Calculated properties

ThPtIn [No. 189] by r2SCAN -> average QTAIM charge of Th 1.78 e, average QTAIM charge of Pt -1.83 e, average QTAIM charge of In 0.05 e
Ca2Pd3CuAl4 [No. 115] by r2SCAN -> elastic stiffness constant C11 124 GPa, elastic stiffness constant C12 60.8 GPa, elastic stiffness constant C13 84.8 GPa, elastic stiffness constant C33 109 GPa, elastic stiffness constant C44 17.7 GPa, elastic stiffness constant C66 18.2 GPa